Computed values

r²SCAN predicts that Ca diffusion along the Σ11 (113)[1-10] symmetric tilt grain boundary in fcc Rh (remark: this method missed its lab check) has a migration barrier of the Ca_Rh–V_Rh complex in the [11̄0] direction of 2.59 eV and a migration barrier of the Ca_Rh–V_Rh complex in the [332̄] direction of 3.10 eV.